| Crystal | Space group | Case | Method | Result |
|---|---|---|---|---|
| Ca3AlO | #221 | - | r²SCAN | lattice parameter a 4.823 angstrom; density ρ 2.416 g/cm^3; mean NN distance 2.611 angstrom |
| Ta4W | #166 | -4.5% uniaxial strain along [11-20] | r²SCAN | lattice parameter a 4.652 angstrom; length of lattice vector c 14.40 angstrom; density ρ 17.36 g/cm^3; mean NN distance 2.740 angstrom; shortest Ta–X distance (X in the first shell) 2.725 angstrom; longest center-to-vertex distance in the Ta coordination polyhedron 3.326 angstrom |
| La2GaAl2Ge | #187 | - | r²SCAN | lattice parameter a 4.319 angstrom; length of lattice vector c 8.960 angstrom; density ρ 5.439 g/cm^3; mean NN distance 2.779 angstrom |
| Pt2B | Pnnm | - | r²SCAN | lattice parameter a 4.255 angstrom; b-axis length 5.629 angstrom; length of lattice vector c 3.279 angstrom; density ρ 16.96 g/cm^3; mean NN distance 2.155 angstrom |
| Be3ZnSe4 | #215 | - | HSE | lattice parameter a 5.290 angstrom; density ρ 4.580 g/cm^3; mean NN distance 2.273 angstrom; shortest Se–X distance (X in the first shell) 2.254 angstrom; longest center-to-vertex distance in the Se coordination polyhedron 2.407 angstrom |
| InTeS | #63 | at 1.5 GPa | GGA-PBEsol | lattice parameter a 3.893 angstrom; b-axis length 13.60 angstrom; length of lattice vector c 5.633 angstrom; density ρ 6.113 g/cm^3; mean NN distance 2.670 angstrom; shortest Te–X distance (X in the first shell) 2.854 angstrom |
| BaSrNF | #160 | - | HSE | lattice parameter a 3.800 angstrom; length of lattice vector c 20.06 angstrom; density ρ 5.124 g/cm^3; mean NN distance 2.644 angstrom |
| Cs3Au2Br | #71 | at 4 GPa | r²SCAN | lattice parameter a 3.897 angstrom; b-axis length 6.730 angstrom; length of lattice vector c 16.84 angstrom; density ρ 6.564 g/cm^3; mean NN distance 3.365 angstrom; shortest Br–X distance (X in the first shell) 3.365 angstrom |